Computed values

At the PBEsol ΔSCF on r2SCAN+rVV10 geometries level, a surface Rh atom (bonded to 9 Rh, and to O of the adsorbate; 0.1 Å above the adsorbate-free surface's top heavy atom; one of 3 alike) beside the adsorbed product of the step OH* → O* + H* (earlier: OH is adsorbed alone) on pristine rhodium (111) substrate (adsorption density 1.01 nm⁻²) (remark: the product may have lower forms) shows a core-level Rh 3d5/2 binding energy (from the Fermi level, calibrated to one measured line) of 307.10 eV and a core-level Rh 3d5/2 binding-energy shift (relative to the substrate's own line) of -0.12 eV.